Computed values

| compound | symmetry | case | functional | remark | result |
|---|---|---|---|---|---|
| cubic NiSbTb | F-43m | on the lattice of ScNiSb | DFT (PBE) | - | highest spin magnetic moment among all atomic sites 5.808 Bohr magnetons |
| Ti2CoNiSi2 | Amm2 | - | MACE-MPA-0 (machine-learned potential) | without LO-TO splitting | maximum zone-center phonon frequency (no LO-TO splitting) 416 cm⁻¹ |
| Bi2PbSe4 | - | atomically thin sheet, +1% uniaxial strain in its plane, at right angles to a shortest lattice vector | WC | - | electron affinity (EA) 5.15 eV |
| monoclinic CN3TaW3 | Cm | - | MS2 | - | DOS within ~0.2 eV of EF 0.489 states/eV per atom |